Simulation summary

Compound; Symmetry; Theory; Result
Zr3Co2IrGa3; #189; r²SCAN; "mean Bader charge (Zr) 1.53 e; mean Bader charge (Co) -1.24 e; mean Bader charge (Ir) -1.55 e; mean Bader charge (Ga) -0.19 e"
arsenopyrite-type RuSbTe; P21/c; r²SCAN; "mean Bader charge (Ru) -0.27 e; mean Bader charge (Sb) 0.31 e; mean Bader charge (Te) -0.04 e"
C18H12F3NO3; #2; r2SCAN+rVV10; "mean Bader charge (C) 0.33 e; mean Bader charge (H) 0.08 e; mean Bader charge (O) -1.19 e; mean Bader charge (N) -1.31 e; mean Bader charge (F) -0.68 e"
Cu2CoCl5; #8; r2SCAN+U+rVV10; "mean Bader charge (Cu) 0.87 e; mean Bader charge (Co) 1.23 e; mean Bader charge (Cl) -0.59 e"
BaMg2IrGe; #123; r²SCAN; "mean Bader charge (Ba) 0.94 e; mean Bader charge (Mg) 1.34 e; mean Bader charge (Ir) -3.23 e; mean Bader charge (Ge) -0.40 e"
Gd2RuB6; #55; r²SCAN; "mean Bader charge (Gd) 1.60 e; mean Bader charge (Ru) 0.01 e; mean Bader charge (B) -0.54 e"
Zr2TaMn; #99; r²SCAN; "mean Bader charge (Zr) 0.56 e; mean Bader charge (Ta) -0.09 e; mean Bader charge (Mn) -1.02 e"
Nb4WMo3; P4/mmm; r²SCAN; "mean Bader charge (Nb) 0.60 e; mean Bader charge (W) -0.73 e; mean Bader charge (Mo) -0.56 e"
MoSi2; #62; r²SCAN; "mean Bader charge (Mo) 0.25 e; mean Bader charge (Si) -0.13 e"
ZrPdZn; #194; r²SCAN; "mean Bader charge (Zr) 1.32 e; mean Bader charge (Pd) -1.16 e; mean Bader charge (Zn) -0.16 e"
Sr2Zn15In2; #166; r²SCAN; "mean Bader charge (Sr) 1.30 e; mean Bader charge (Zn) -0.16 e; mean Bader charge (In) -0.10 e"
La5Co2Cu5; #12; r²SCAN; "mean Bader charge (La) 1.22 e; mean Bader charge (Co) -0.79 e; mean Bader charge (Cu) -0.91 e"
C12H8MnN10; #2; r2SCAN+rVV10; "mean Bader charge (Mn) 1.58 e; mean Bader charge (C) 0.77 e; mean Bader charge (N) -1.17 e; mean Bader charge (H) 0.12 e"
Gd2(CO3)3; #199; r²SCAN; "mean Bader charge (Gd) 2.29 e; mean Bader charge (C) 2.38 e; mean Bader charge (O) -1.30 e"
C11H7N; #4; r2SCAN+rVV10; "mean Bader charge (C) 0.07 e; mean Bader charge (H) 0.07 e; mean Bader charge (N) -1.29 e"
LiMgGe; Pmmn; r²SCAN; "mean Bader charge (Li) 0.85 e; mean Bader charge (Mg) 1.55 e; mean Bader charge (Ge) -2.40 e"
CsZn2In2F7; #155; r²SCAN; "mean Bader charge (Cs) 0.93 e; mean Bader charge (Zn) 1.46 e; mean Bader charge (In) 0.84 e; mean Bader charge (F) -0.79 e"
YSi3N5; #19; r²SCAN; "mean Bader charge (Y) 2.16 e; mean Bader charge (Si) 3.19 e; mean Bader charge (N) -2.35 e"
KPuSn2Cl8; #2; r2SCAN+U; "mean Bader charge (K) 0.88 e; mean Bader charge (Pu) 2.08 e; mean Bader charge (Sn) 1.35 e; mean Bader charge (Cl) -0.71 e"
Zr3Cu2Si4; #12; r²SCAN; "mean Bader charge (Zr) 1.47 e; mean Bader charge (Cu) -0.60 e; mean Bader charge (Si) -0.80 e"
Ti2CoPt; P4/mmm; r²SCAN; "mean Bader charge (Ti) 1.36 e; mean Bader charge (Co) -1.31 e; mean Bader charge (Pt) -1.41 e"
Cs2RbSrBr5; #71; r2SCAN+rVV10; "mean Bader charge (Cs) 0.85 e; mean Bader charge (Rb) 0.91 e; mean Bader charge (Sr) 1.55 e; mean Bader charge (Br) -0.83 e"
CoO2; #58; r2SCAN+U; "mean Bader charge (Co) 1.61 e; mean Bader charge (O) -0.81 e"
AgAu4Zn3; P4/mmm; r²SCAN; "mean Bader charge (Ag) 0.16 e; mean Bader charge (Au) -0.51 e; mean Bader charge (Zn) 0.62 e"